Calculated properties

ZnCoP2S6 [P21], (010) surface | r2SCAN+rVV10 | surface energy per unit area: 0.1 J/m^2
SrAs2O6 [P6_3/mcm, No. 193], (10-13) surface plane | r²SCAN | surface energy per unit area: 0.9 J/m^2